Calculations on PCl3 on clean Cu(111) (adsorbed as the whole molecule, 1.14 per square nanometre) with rev-vdW-DF2 (remark: at best metastable, as a reacted form is lower in r2SCAN+rVV10) yield a shortest bond from adsorbate P to surface Cu of 2.23 Å.